At the DFT-r2SCAN level, SrY₄Pd₅ (P4/mmm) shows an elastic stiffness constant C11 of 126 GPa, an elastic stiffness constant C12 of 56.7 GPa, an elastic stiffness constant C13 of 55.2 GPa, an elastic stiffness constant C33 of 133 GPa, an elastic stiffness constant C44 of 24.5 GPa and an elastic stiffness constant C66 of 29.6 GPa.
At the DFT-r2SCAN level, Sc₄O₃N (Pm-3m) shows an elastic stiffness constant C11 of 430 GPa, an elastic stiffness constant C12 of 85.2 GPa and an elastic stiffness constant C44 of 119 GPa.
At the DFT-r2SCAN level, Sr2CaPt (Pnma) shows an elastic stiffness constant C44 of 5.1 GPa, an elastic stiffness constant C55 of 19.7 GPa and an elastic stiffness constant C66 of 14.7 GPa.
According to r2SCAN+rVV10, Y4NiTe3 (Cmmm) has an elastic stiffness constant C44 of 24.4 GPa, an elastic stiffness constant C55 of 61.5 GPa and an elastic stiffness constant C66 of 28.1 GPa.
According to DFT-r2SCAN, MgZn3Ga (P21/m) has an elastic stiffness constant C11 of 78.6 GPa, an elastic stiffness constant C12 of 38.4 GPa, an elastic stiffness constant C13 of 38.1 GPa, an elastic stiffness constant C22 of 151 GPa, an elastic stiffness constant C23 of 42.7 GPa and an elastic stiffness constant C33 of 78.8 GPa.
According to r2SCAN+rVV10, CaCd(OH)₂Cl₂ (P3m1) has an elastic stiffness constant C11 of 95.2 GPa, an elastic stiffness constant C12 of 47.8 GPa, an elastic stiffness constant C13 of 35.7 GPa, an elastic stiffness constant C33 of 54.9 GPa, an elastic stiffness constant C44 of 19.1 GPa and an elastic stiffness constant C14 of 2.3 GPa.
At the r2SCAN+rVV10 level, C8H11FeO5 (P21/m) shows an elastic stiffness constant C11 of 31.6 GPa, an elastic stiffness constant C12 of 9.4 GPa, an elastic stiffness constant C13 of 17.4 GPa, an elastic stiffness constant C22 of 69.2 GPa, an elastic stiffness constant C23 of 16.3 GPa and an elastic stiffness constant C33 of 67.3 GPa.
At the DFT-r2SCAN level, Ta₆FeAs₂ (P-62m) shows an elastic stiffness constant C11 of 349 GPa, an elastic stiffness constant C12 of 163 GPa, an elastic stiffness constant C13 of 156 GPa, an elastic stiffness constant C33 of 308 GPa and an elastic stiffness constant C44 of 91.9 GPa.
At the DFT-r2SCAN level, PdAu₄Zn₃ (I4/mmm) shows an elastic stiffness constant C11 of 175 GPa, an elastic stiffness constant C12 of 128 GPa, an elastic stiffness constant C13 of 134 GPa, an elastic stiffness constant C33 of 166 GPa, an elastic stiffness constant C44 of 53.7 GPa and an elastic stiffness constant C66 of 31.1 GPa.
According to DFT-r2SCAN, CrRh₃Zn₂ (Cmmm) has an elastic stiffness constant C44 of 126 GPa, an elastic stiffness constant C55 of 124 GPa and an elastic stiffness constant C66 of 52.9 GPa.
At the DFT-r2SCAN level, Hf₂ZrCu (P4/mmm) shows an elastic stiffness constant C11 of 195 GPa, an elastic stiffness constant C12 of 60.1 GPa, an elastic stiffness constant C13 of 92.6 GPa, an elastic stiffness constant C33 of 158 GPa, an elastic stiffness constant C44 of 60.7 GPa and an elastic stiffness constant C66 of 44.8 GPa.
According to r2SCAN+rVV10, C₂₄H₂₆N₄Ni₂O₁₆ (P-1) has an elastic stiffness constant C45 of -5.5 GPa, an elastic stiffness constant C46 of 3.6 GPa and an elastic stiffness constant C56 of -5.9 GPa.
At the DFT-r2SCAN level, Hf₂ZrGe (Cmcm) shows an elastic stiffness constant C44 of 60.6 GPa, an elastic stiffness constant C55 of 91.2 GPa and an elastic stiffness constant C66 of 62.9 GPa.
At the DFT-r2SCAN level, Ba₂Ca₂Ga₃ (C2/m) shows an elastic stiffness constant C44 of 20.0 GPa, an elastic stiffness constant C55 of 11.5 GPa, an elastic stiffness constant C66 of 4.5 GPa, an elastic stiffness constant C15 of 2.3 GPa, an elastic stiffness constant C25 of -5.5 GPa and an elastic stiffness constant C35 of 0.8 GPa.
According to DFT-r2SCAN, WRh (Pmma) has an elastic stiffness constant C44 of 120 GPa, an elastic stiffness constant C55 of 132 GPa and an elastic stiffness constant C66 of 146 GPa.
According to DFT-r2SCAN, BaAg2ZrF8 (P2/m) has an elastic stiffness constant C46 of -3.5 GPa.
At the DFT-r2SCAN level, Ti₂PdIn (P2₁/m) shows an elastic stiffness constant C46 of -4.1 GPa.
At the DFT-r2SCAN level, CaMnRuGe₂ (I-4m2) shows an elastic stiffness constant C11 of 153 GPa, an elastic stiffness constant C12 of 73.3 GPa, an elastic stiffness constant C13 of 65.1 GPa, an elastic stiffness constant C33 of 152 GPa, an elastic stiffness constant C44 of 62.4 GPa and an elastic stiffness constant C66 of 65.3 GPa.
At the DFT-r2SCAN level, SrMnCuGe2 (I-4m2) shows an elastic stiffness constant C11 of 146 GPa, an elastic stiffness constant C12 of 28.4 GPa, an elastic stiffness constant C13 of 45.3 GPa, an elastic stiffness constant C33 of 120 GPa, an elastic stiffness constant C44 of 58.1 GPa and an elastic stiffness constant C66 of 40.0 GPa.
At the DFT-r2SCAN level, Cu₅Ag (P4/mmm) shows an elastic stiffness constant C11 of 214 GPa, an elastic stiffness constant C12 of 95.5 GPa, an elastic stiffness constant C13 of 140 GPa, an elastic stiffness constant C33 of 162 GPa, an elastic stiffness constant C44 of 79.6 GPa and an elastic stiffness constant C66 of 41.8 GPa.
At the DFT-r2SCAN level, ScZrRuAl (P4mm) shows an elastic stiffness constant C11 of 224 GPa, an elastic stiffness constant C12 of 76.2 GPa, an elastic stiffness constant C13 of 100 GPa, an elastic stiffness constant C33 of 141 GPa, an elastic stiffness constant C44 of 82.8 GPa and an elastic stiffness constant C66 of 85.5 GPa.
According to r2SCAN+rVV10, C30H22 (P-1) has an elastic stiffness constant C24 of -0.5 GPa, an elastic stiffness constant C25 of -1.3 GPa, an elastic stiffness constant C26 of -2.6 GPa, an elastic stiffness constant C34 of 0.5 GPa, an elastic stiffness constant C35 of 0.5 GPa and an elastic stiffness constant C36 of 0.8 GPa.
According to r2SCAN+rVV10, Ge₂SiSe₆ (C2/c) has an elastic stiffness constant C46 of 3.8 GPa.
At the DFT-r2SCAN level, La4Sn3 (I-43d) shows an elastic stiffness constant C11 of 98.3 GPa, an elastic stiffness constant C12 of 23.5 GPa and an elastic stiffness constant C44 of 23.7 GPa.